First-principles data

Cs2PbSnBrCl5 (I4mm) by DFT (r2SCAN) => m_h* (harmonic average over directions) 0.158 m_e
Ta₂NbC₃ (001) (Immm), thickness t = 18.9 Å by DFT-PBEsol => E_vac − E_F 4.2 eV
In₂TeS₂ (Cc) by DFT-PBEsol (remark: doubtful) => average high-frequency dielectric constant 8.126, zero-frequency electronic refractive index (directional average) 2.851
CoPtSi₂ (010) (Pmc2₁), thickness t = 11.8 Å by DFT (r2SCAN) => E_vac − E_F 4.7 eV
Ti₂VC₃ (001) (Immm), thickness t = 18.0 Å by DFT (LDA) (remark: doubtful: it includes the strain energy of another functional's geometry) => surface energy per unit area 4.1 J m-2
ordered W₀.₅Mo₀.₅Te₂ (Pmma), atomically thin sheet, 3-layer stack by DFT (r2SCAN) => EA 3.8 eV
orthorhombic silicon phosphide by rev-vdW-DF2 => m_h* (harmonic average over directions) 0.714 m_e
TiGe₂O₆ (C2) by LAK (remark: doubtful: it includes the strain energy of another functional's geometry) => formation energy referenced to the P3121 phases of GeO₂ and TiO₂ -1.998 meV/atom
ordered LiZnAs₀.₂₅P₀.₇₅ (P4̄3m) by DFT-PBEsol => theoretical band gap E_g 0.9 eV
Al₂GaP₂As (P3m1) by PBE0@PBE => theoretical minimum direct energy gap 3.037 eV
MnFe₃ (C2/m) by DFT (LDA) => a-axis length 7.954 Å, b-axis lattice constant 2.396 Å, c-axis length 4.152 Å, theoretical density 9.485 g/cm³, average nearest-neighbour interatomic distance 2.392 Å, β angle of the conventional unit cell 100.0 deg
ordered TiPtSi₀.₂₅Ge₀.₇₅ (P4̄3m) by DFT-PBEsol (remark: doubtful) => average high-frequency dielectric constant 18.93, zero-frequency electronic refractive index (directional average) 4.350
moganite (SiO2) (C2/c), (001) surface, 3.4 Å film by DFT (r2SCAN) => EA 3.1 eV; vs experiment: SiO2 (phase not stated): electron affinity = 0.9 eV
CdCl2-type nickel chloride (R3̄m) by DFT-PBE => net magnetic moment μ 0.7 μB/atom
ordered W₀.₅Mo₀.₅SSe (P3m1), Fe_Mo, substitution level 1/4 by PBE+D3(BJ) => M_tot per cell 2 μB, largest on-site spin moment 1.780 μB
hexagonal lanthanum oxide (0001) (P3̄m1), thickness t = 18.1 Å by DFT-PBEsol => ionisation energy 5.5 eV
YNbPd (110) (I4mm), thickness t = 9.1 Å by DFT-PBE (remark: doubtful: it includes the strain energy of another functional's geometry) => surface energy per unit area 1.3 J m-2
Fe₃CoNi₂ (P4/mmm) by MACE-MPA-0 (machine-learned potential) => elastic modulus C44 102.2 GPa
TiPtSi2 (Pmn21), (100) surface, 8.1 Å film by DFT-PBE => theoretical band gap E_g 0.0 eV
In2Ga3P2As3 (Imm2) by DFT-PBEsol => a-axis length 4.043 Å, b-axis lattice constant 4.064 Å, c-axis length 28.85 Å, theoretical density 5.083 g/cm³, average nearest-neighbour interatomic distance 2.449 Å, minimum interatomic distance 2.397 Å
rhombohedral indium monoselenide, atomically thin sheet, layer count 1 by LDA (VWN) => m_h* (harmonic average over directions) 3.613 m_e
SnS2 (Fd-3m), (001) surface, 7.9 Å film by DFT-PBE => surface energy per unit area 0.3 J m-2
Fe₂SiP (010) (Pmc2₁), thickness t = 5.9 Å by DFT-PBEsol (remark: doubtful) => E_vac − E_F 4.4 eV
Al₃PAs₂ (I4̄m2), neutral V_As, pure-element reservoirs, 54-atom supercell by DFT (r2SCAN) (remark: doubtful: it includes the strain energy of another functional's geometry) => formation enthalpy 4.6 eV